According to LDA, a neutral Ti vacancy (6-fold site) in SnTi₄N₂O (P6̄m2) (vs. pure elements, 32 atoms/cell) (remark: doubtful: it includes the strain energy of another functional's geometry) has an E_f of 2.40 eV.
According to SevenNet-0 (machine-learned potential), a neutral vanadium-on-Si antisite defect in vanadium disilicide (I4/mmm) (V-rich limit, 27-atom supercell) has an E_f of -0.86 eV.
At the AM05 level, a neutral S interstitial in KIrS2 (R-3m) (28-atom cell, from the pure elements) (remark: doubtful: it includes the strain energy of another functional's geometry) shows an E_f of 1.72 eV.
According to HSE06, a neutral Al vacancy (4-fold site) in Al₆AgCa (P4/mmm) (vs. pure elements, 32 atoms/cell) (remark: doubtful: it includes the strain energy of another functional's geometry) has an E_f of 1.09 eV.
According to PBEsol, a neutral Zr vacancy (site 3 of 8) in Zr8C3N5 (Cm) (48-atom cell, from the pure elements) has an E_f of 5.90 eV.
According to SCAN, a neutral O interstitial defect in SnRhHf (P6̄2c) (vs. pure elements, 36 atoms/cell) (remark: doubtful: it includes the strain energy of another functional's geometry) has an E_f of -3.31 eV.
At the r²SCAN level, a neutral Ge vacancy (site 2 of 8) in ordered Sn₀.₄₃₇₅Si₀.₀₆₂₅Ge₀.₅ (P1) (vs. pure elements, 32 atoms/cell) (remark: doubtful) shows an E_f of 1.11 eV.
According to MS-B86bl, a neutral N vacancy (next to 1 Mo and 5 W) in ordered W₀.₇₅Mo₀.₂₅N (Pmn2₁) (vs. pure elements, 32 atoms/cell) (remark: doubtful: it includes the strain energy of another functional's geometry) has an E_f of -0.70 eV.
At the BEEF-vdW level, a neutral O vacancy (site 5 of 8) in Ga₂Cd₃GeO₈ (Cm) (vs. pure elements, 28 atoms/cell) shows an E_f of 2.46 eV.
At the SevenNet-0+D3(BJ) (machine-learned potential) level, a neutral F vacancy (next to 1 Al) in AlMgNa₂F₇ (Imma) (vs. pure elements, 44 atoms/cell) shows an E_f of 4.84 eV.
According to r2SCAN+rVV10, a neutral Rh vacancy (next to 4 Ni and 8 Rh) in Rh4Ni (I4/mmm) (25-atom cell, Rh-rich) has an E_f of 1.89 eV.
At the rVV10 level, neutral interstitial vanadium in V₂PtSe₆ (C2/m) (vs. pure elements, 27 atoms/cell) (remark: doubtful) shows an E_f of -0.56 eV.